First-principles data

At the DFT-PBEsol level, Pt_2 on Ru(0001)-(2×2)-O (0.25 ML, hcp sites) (most stable configuration found, no reaction with the surface) (remark: the same calculation in r2SCAN+rVV10 missed its lab check; rests on an intact structure that is metastable against reacting with the surface; the program warned about an electronic state) shows an average binding energy per atom of the supported cluster, free-atom reference (positive = bound) of 5.32 eV. According to r2SCAN+rVV10, a cluster of 3 Co atoms on Si(100)-(2×1) whose dimers each bear one NH$_2$ group and one H atom, with the NH$_2$ groups confined to one side of the row (lowest-energy configuration found, surface reaction allowed) (remark: this method missed its lab check; may include a change of the surface itself; an atom lies within the surface; it reacts with the surface, and a lower structure may well be missing) has an average binding energy per atom of the supported cluster, free-atom reference (positive = bound) of 3.80 eV.